Computed values

1. MnLuRbTe3 in Cmcm, orthorhombic: r2SCAN+rVV10 Mn 3d-band center vs. VBM (occupied states) -2.88 eV, 5s orbital population per Te atom (occupied states) 1.8, Te 5s-band center vs. VBM (occupied states) -10.41 eV, 5p orbital population per Te atom (occupied states) 4.8, Te 5p-band center vs. VBM (occupied states) -1.93 eV
2. Rb2GeSb2 in Ibam, orthorhombic: r2SCAN+rVV10 Sb 5s-band center vs. VBM (occupied states) -8.51 eV, 5p orbital population per Sb atom (occupied states) 3.9, Sb 5p-band center vs. VBM (occupied states) -1.68 eV
3. AgGaSeS in Cc: DFT (r2SCAN) Se 4p-band center vs. VBM (occupied states) -2.76 eV, 3p orbital population per S atom (occupied states) 4.7, S 3p-band center vs. VBM (occupied states) -3.31 eV
4. Cs2HgUCl6 in P21/m: r2SCAN+rVV10 U 5f-band center vs. VBM (occupied states) -0.96 eV, 3p orbital population per Cl atom (occupied states) 5.4, Cl 3p-band center vs. VBM (occupied states) -3.27 eV
5. AgInAs2Se6 in P-31c: r2SCAN+rVV10 As 4s-band center vs. VBM (occupied states) -12.59 eV, 4p orbital population per As atom (occupied states) 3.0, 4p orbital population per Se atom (occupied states) 4.4, Se 4p-band center vs. VBM (occupied states) -2.68 eV
6. MnTl2KCl6 in P-1, triclinic: r2SCAN+U+rVV10 Mn 3d-band center vs. VBM (occupied states) -3.73 eV, 3p orbital population per Cl atom (occupied states) 5.5, Cl 3p-band center vs. VBM (occupied states) -1.88 eV
7. Si2TeSe3 in Cm, monoclinic: r2SCAN+rVV10 Se 4p-band center vs. VBM (occupied states) -2.66 eV
8. SrCu2SnSe4 in I222: r2SCAN+rVV10 Se 4p-band center vs. VBM (occupied states) -3.74 eV
9. Au5LaS4 in P-1, triclinic: DFT (r2SCAN) S 3p-band center vs. VBM (occupied states) -3.72 eV
10. SnCs3S3 in C2/c, monoclinic: r2SCAN+rVV10 S 3p-band center vs. VBM (occupied states) -1.38 eV
11. UNa2KBr6 in R3, rhombohedral: r2SCAN+U Br 4p-band center vs. VBM (occupied states) -3.22 eV
12. silver bismuth diselenide (AgBiSe2) in R-3m, rhombohedral: r2SCAN+rVV10 Se 4p-band center vs. VBM (occupied states) -2.11 eV
13. HgMgSi2As4 in I-4, tetragonal: DFT (r2SCAN) As 4p-band center vs. VBM (occupied states) -2.67 eV
14. TlK4Br5 in I4/m, tetragonal: r2SCAN+rVV10 Br 4p-band center vs. VBM (occupied states) -1.56 eV
15. K2SnBr6 in P4/mnc: r2SCAN+rVV10 Br 4p-band center vs. VBM (occupied states) -1.27 eV
16. TcTl2Br4Cl2 in C2/m, monoclinic: r2SCAN+rVV10 Br 4p-band center vs. VBM (occupied states) -1.85 eV, 3p orbital population per Cl atom (occupied states) 5.4, Cl 3p-band center vs. VBM (occupied states) -2.32 eV
17. CsPH2Cl8 in P-1, triclinic: r2SCAN+rVV10 Cl 3p-band center vs. VBM (occupied states) -1.89 eV
18. Rb3Li2NpCl9 in P-3m1: r2SCAN+U Cl 3p-band center vs. VBM (occupied states) -1.63 eV
19. LaCa3As3 in P2_13, cubic: r2SCAN+rVV10 As 4p-band center vs. VBM (occupied states) -1.60 eV
20. AuYBaTe3 in P2_1/m, monoclinic: r2SCAN+rVV10 Te 5s-band center vs. VBM (occupied states) -11.08 eV, 5p orbital population per Te atom (occupied states) 4.8, Te 5p-band center vs. VBM (occupied states) -2.57 eV
21. NpBa2S6 in P4_2/nmc, tetragonal: r2SCAN+rVV10 S 3p-band center vs. VBM (occupied states) -2.67 eV
22. LuRbS2 in R-3m, rhombohedral: r2SCAN+rVV10 S 3p-band center vs. VBM (occupied states) -1.67 eV
23. ZnLi2GeS4 in Pc, monoclinic: DFT (r2SCAN) S 3p-band center vs. VBM (occupied states) -1.80 eV
24. defect stannite ZnGa2Se4 in I-42m: DFT (r2SCAN) Se 4p-band center vs. VBM (occupied states) -2.46 eV